Simulation summary

crystal  symmetry  case  functional  remark  result
half-Heusler MnPtSb(110)  -  11.0 Å slab  DFT-PBE  -  density of states within about 0.2 eV of the Fermi level 0.410 states/eV per atom; spin polarisation near the Fermi level 40.94 %; largest spin moment on one atom 3.970 μB
YGa2  -  (11-20) film, about 13 Å thick, with Pb for the outermost Ga  DFT-PBE  -  density of states within about 0.2 eV of the Fermi level 0.477 states/eV per atom
Ga2 Nb1 Sc1  P4/mmm  -  DFT-PBE  -  density of states within about 0.2 eV of the Fermi level 0.676 states/eV per atom; mean Fermi velocity 2.977 10⁵ m/s
titanium(II) selenide(001)  Pnma  12.5 Å slab  optB86b-vdW  doubtful: this method may have relaxed the cell to another structure than the given one  density of states within about 0.2 eV of the Fermi level 1.214 states/eV per atom
rock-salt titanium mononitride  Fm-3m  -  RPBE  -  density of states within about 0.2 eV of the Fermi level 0.425 states/eV per atom; mean Fermi velocity 7.028 10⁵ m/s
Mo5 Nb1  P2/m  -  DFT-r2SCAN  -  density of states within about 0.2 eV of the Fermi level 0.479 states/eV per atom
magnesium metal(311)  Fm-3m  9.5 Å slab  PBEsol+D3(BJ)  -  density of states within about 0.2 eV of the Fermi level 0.527 states/eV per atom
Nb1 S2 Se2 W1  Cm  ultrathin sheet, N = 2 layers  DFT (LDA)  -  density of states within about 0.2 eV of the Fermi level 0.533 states/eV per atom
VPt3  Pm-3m  (111) surface, 8.9 Å film  DFT-PBE  -  density of states within about 0.2 eV of the Fermi level 1.152 states/eV per atom; spin polarisation near the Fermi level 59.20 %; largest spin moment on one atom 1.115 μB
O4 Ta1 W1(100)  Cmmm  10.5 Å slab  DFT-PBEsol  doubtful  density of states within about 0.2 eV of the Fermi level 0.457 states/eV per atom
Au1 Mg3(0001)  P63/mmc  17.0 Å slab  DFT-PBEsol  doubtful  density of states within about 0.2 eV of the Fermi level 0.346 states/eV per atom
Pb2 W1  P6222  -  DFT-PBE  -  density of states within about 0.2 eV of the Fermi level 0.598 states/eV per atom
ThGeTe  I4/mmm  (100) surface, 6.3 Å film  r2SCAN+SOC  doubtful  density of states within about 0.2 eV of the Fermi level 0.461 states/eV per atom
gold  -  thin film exposing the (001) face, thickness ≈ 10 Å  RPBE  -  density of states within about 0.2 eV of the Fermi level 0.311 states/eV per atom
RbC8  P6/mmm  (10-10) surface, 12.8 Å film  DFT-PBE  -  density of states within about 0.2 eV of the Fermi level 0.491 states/eV per atom
L10 NiFe(110)  P4/mmm  8.8 Å slab  DFT-PBE  -  density of states within about 0.2 eV of the Fermi level 0.853 states/eV per atom; spin polarisation near the Fermi level -57.61 %; largest spin moment on one atom 2.917 μB
indium metal  -  thin film exposing the (110) face, ca. 13 Å thick, outermost indium exchanged for silver  DFT-PBEsol  -  density of states within about 0.2 eV of the Fermi level 0.363 states/eV per atom
InC  P63/mmc  (0001) surface, 5.0 Å film  WC  -  density of states within about 0.2 eV of the Fermi level 0.706 states/eV per atom
Co3Se4  -  (001) film, about 11 Å thick  DFT (LDA)  -  density of states within about 0.2 eV of the Fermi level 0.912 states/eV per atom
C4 Nb3 Zr1(11-20)  R-3m  4.8 Å slab  DFT-PBE  -  density of states within about 0.2 eV of the Fermi level 0.579 states/eV per atom
Ge1 Si1 Ti1(010)  Fdd2  10.8 Å slab  rev-vdW-DF2  -  density of states within about 0.2 eV of the Fermi level 0.665 states/eV per atom
P2 Pd2 Sr1  I4/mmm  -  DFT-r2SCAN  -  density of states within about 0.2 eV of the Fermi level 0.361 states/eV per atom
C54 titanium digermanide(001)  Fddd  13.2 Å slab  DFT-PBEsol  -  density of states within about 0.2 eV of the Fermi level 0.726 states/eV per atom
Hf1 Se4 Sn1  P2/m  ultrathin sheet, N = 3 layers  DFT (LDA)  -  density of states within about 0.2 eV of the Fermi level 0.296 states/eV per atom
Nb1 O4 Ti1(100)  Cmmm  6.6 Å slab  vdW-DF-cx  -  density of states within about 0.2 eV of the Fermi level 0.428 states/eV per atom
low-temperature Ni3Sn2(001)  -  16.4 Å slab  DFT-r2SCAN  -  density of states within about 0.2 eV of the Fermi level 0.621 states/eV per atom
palladium disulfide(010)  Pbca  11.2 Å slab  DFT-PBEsol  doubtful  density of states within about 0.2 eV of the Fermi level 0.222 states/eV per atom
Se4 V1 Zr1(010)  Pc  19.0 Å slab  DFT-PBEsol  -  density of states within about 0.2 eV of the Fermi level 0.379 states/eV per atom; spin polarisation near the Fermi level 93.02 %; largest spin moment on one atom 1.399 μB
B4 Mn2 W1(010)  Immm  6.2 Å slab  DFT-PBE  -  density of states within about 0.2 eV of the Fermi level 0.426 states/eV per atom; spin polarisation near the Fermi level 18.19 %; largest spin moment on one atom 2.703 μB
L12 FePd3  Pm-3m  (111) surface, 6.7 Å film  LDA (VWN)  -  density of states within about 0.2 eV of the Fermi level 1.027 states/eV per atom; spin polarisation near the Fermi level -48.25 %; largest spin moment on one atom 3.308 μB
rock-salt cadmium(II) selenide(110)  -  8.0 Å slab  DFT-PBEsol  -  density of states within about 0.2 eV of the Fermi level 0.075 states/eV per atom
Mo2 Nb1(10-10)  P-3m1  7.9 Å slab  DFT-PBEsol  doubtful: the cells may differ in a second way, such as a distortion that only some of them made, so their differences needn't come from the stated change  density of states within about 0.2 eV of the Fermi level 0.979 states/eV per atom